First-principles data

r2SCAN run on Sn6Sb4OTe in Cm, monoclinic, (010) surface plane (remark: perhaps lowered by a distortion) finished: surface energy σ = 0.3 J m-2
r2SCAN+rVV10 run on Ba5Bi2O2 in Pnma, (010) surface finished: valence band maximum below the vacuum level = 2.0 eV
optB86b-vdW run on ordered GaTe0.5S0.5 in Pnnm, orthorhombic finished: volume = 26 Å^3/atom
r2SCAN run on ZrGaAlSi in I-4m2, tetragonal, (112) surface plane finished: surface energy σ = 1.0 J m-2